DFT results

According to HSE06 ΔSCF on r2SCAN+rVV10 geometries, a surface Hf atom (bonded to 4 O and 2 F, and to O of the adsorbate; 1.0 Å below the adsorbate-free surface's top heavy atom) beside intact adsorbed acetic acid on fluorinated monoclinic HfO2(001), with 7.6 bridging F per nm² (coverage 0.95 per nm²) (remark: its lab check passed, but had no case like this; one of several forms of this termination; the surface is metastable, as it has a lower form; less sure for a transition metal in a compound) has a Hf 4f7/2 BE shift from the substrate signal of 0.31 eV.
According to r2SCAN ΔSCF on r2SCAN+rVV10 geometries, a Hf atom (in C8H25HfN4; bonded to 4 N, and to 2 O of the surface) of reacted Hf(NMe2)4 (split into C6H18HfN3 (on O) and C2H7N (with H from the slab, with no bond to the surface)) on AlN(10-10), with one OH on each top Al and one H on each top N (coverage 1.08 per nm²) (remark: not checked against measurements; the surface is metastable, as it has a lower form; other products may be lower; less sure for a transition metal in a compound) has a Hf 4f7/2 core-level binding energy shift relative to hafnium bonded to 4 nitrogen atoms in gas-phase tetrakis(dimethylamido)hafnium of -0.58 eV, an initial-state part of the Hf 4f7/2 binding-energy shift relative to Hf bonded to 4 N in gaseous Hf(NMe2)4 of 0.25 eV and a screening contribution to the Hf 4f7/2 binding-energy shift relative to gas-phase tetrakis(dimethylamido)hafnium (Hf bonded to 4 N) of -0.83 eV.
According to PBEsol ΔSCF on r2SCAN+rVV10 geometries, a Hf atom (in C12H33HfN4; bonded to 4 N, and to O of the surface) of reacted Hf(NEtMe)4 (turned into C12H33HfN4 (with H from the slab, on O)) on β-Si3N4(0001) with 6.0 OH and 6.0 NH per nm² (coverage 0.67 per nm²) (remark: not checked against measurements; the surface is metastable, as it has a lower form; other products may be lower; less sure for a transition metal in a compound) has a hafnium 4f7/2 photoemission binding-energy shift ΔEb, referenced to Hf bound to 4 N in tetrakis(ethylmethylamino)hafnium gas of 1.17 eV.
According to RPBE ΔSCF on r2SCAN+rVV10 geometries, a Hf atom (bonded to 4 N, and to 2 Al of the surface) of intact adsorbed Hf(NEtMe)4 on adsorbate-free Al (111) facet (0.69 nm⁻² coverage) (remark: not checked against measurements; less sure for a transition metal in a compound) has a core-level Hf 4f7/2 binding-energy shift (relative to Hf bonded to 4 N in gaseous Hf(NEtMe)4, after adding the adsorbate-free surface's work function) of -0.19 eV.
At the HSE06 ΔSCF on r2SCAN+rVV10 geometries level, a Hf atom (bonded to 4 F, and to 2 O of the surface) of intact adsorbed HfF4 on hydroxylated m-ZrO2(-111) at a bridging OH coverage of 4.5 nm⁻² (0.75 nm⁻² coverage) (remark: not checked against measurements; a bond of the surface opens; less sure for a transition metal in a compound) shows a Hf 4f7/2 core-level shift with respect to Hf bound to 4 F atoms in gaseous HfF4 of -3.13 eV.
At the HSE06 ΔSCF on r2SCAN+rVV10 geometries level, a Hf atom (bonded to 4 Cl, and to As of the surface) of intact adsorbed HfCl4 on clean In0.5Ga0.5As(110) (0.69 nm⁻² coverage) (remark: not checked against measurements; the alloy is an ordered stand-in; less sure, as electrons probably drifted into a level that the hole pulls down; less sure for a transition metal in a compound) shows a Hf 4f7/2 core-level shift with respect to Hf bound to 4 Cl atoms in gaseous HfCl4 of -2.35 eV.
According to PBEsol ΔSCF on r2SCAN+rVV10 geometries, a Hf atom (bonded to 4 N) of intact adsorbed Hf(NEt2)4 on adsorbate-free Mo (110) facet (0.65 nm⁻² coverage) (remark: not checked against measurements; less sure for a transition metal in a compound) has a core-level Hf 4f7/2 binding-energy shift (relative to Hf bonded to 4 N in gaseous Hf(NEt2)4, after adding the adsorbate-free surface's work function) of 0.25 eV.